Computed values

| Compound | Symmetry | Case | Functional | Remark | Relaxation energy (charge +6, from the geometry of charge +7) [eV] | Huang Rhys factor (charge +6, from the geometry of charge +7) |
|---|---|---|---|---|---|---|
| InGaZnO4 | P2/m | P dopant on an O site, ordered-cation cell, O site, neighbours 3 In + 1 Zn, d_avg = 2.12 Å, M = 0 μB (q = +7), M = 1 μB (q = +6), metastable at q = +6 | HISS | it has rearranged away from the named sites; one charge is never the lowest (negative U); an unsure charge correction; from an extrapolated curve; such values missed their lab check | 1.15 | 51 |